First-principles data

r2SCAN predicts that the calcium tin fluoride Ca5Sn3F (I4/mcm) has a mean Bader basin volume (Ca) of 15.7 Å³, a mean Bader basin volume (Sn) of 51.7 Å³ and a mean Bader basin volume (F) of 15.5 Å³.
r2SCAN gives NbRu2Zn intermetallic (P4/mmm) an absorption of a small sphere in water (400 to 700 nm) of 5.9 μm²/μm³ and an absorption of a small sphere in water (700 to 1350 nm) of 4.4 μm²/μm³.
r2SCAN gives La5YAl6 (Immm) an interband ε2 (0.5 eV) of 13, an interband ε2 (0.75 eV) of 26, an interband ε2 (1 eV) of 41, an interband ε2 (1.25 eV) of 47, an interband ε2 (1.5 eV) of 43 and an interband ε2 (2 eV) of 23.
r2SCAN predicts that CaCsHF2 (P4/mmm) has an electron density of states mass of 1.4 m_e, an effective density of conduction states at 300 K of 4.2e+19 per cm³, a distance to the next conduction band of 0.12 eV, a hole mass of 0.97 m_e, a hole density of states mass of 1.6 m_e and an effective density of valence states at 300 K of 4.9e+19 per cm³.
r2SCAN predicts that NiCu2AsS4 (I-42m) has an energy of formation of -0.27 eV per atom.
r2SCAN predicts that Ca3Pt3In intermetallic (Cmcm) has a mean Bader basin volume (Ca) of 14.2 Å³, a mean Bader basin volume (Pt) of 31.5 Å³ and a mean Bader basin volume (In) of 23.6 Å³.
r2SCAN predicts that the sodium iron sulfide Na3FeS3 (P2_1/c) has an energy above hull of 0.0 meV/atom, a cohesive energy of 3.51 eV/atom and a density of 2.40 g/cm³.
r2SCAN predicts that LaPdGa2Al (I-4m2) has a colour CIELAB (L*) of 76, a colour CIELAB (a*) of 0.00, a colour CIELAB (b*) of -1 and a colour CIELAB (C*) of 1.